InGaZnO$_4$ (amorphous), O atom (bonded to 1 Ga and 2 Zn; 2.85 Å from the defect) at an O vacancy holding one H (charge +1; as H on metal; the missing O was bonded to 2 Ga and 1 Zn; nearest metals Ga at 1.8 Å, Zn at 2.0 Å, Ga at 2.8 Å, In at 2.9 Å and In at 3.4 Å)
functional: HSE06 on r²SCAN geometries
remark: such values missed their lab check; a learned potential made the glass; includes a lasting rearrangement of the glass; the sign means little, as η is near 1
quadrupole coupling C_Q of ¹⁷O: -3.27 MHz